fluorite-type CoSi2, Ti_Si, 1 out of 16; r2SCAN+SOC; substitution energy: -0.12 eV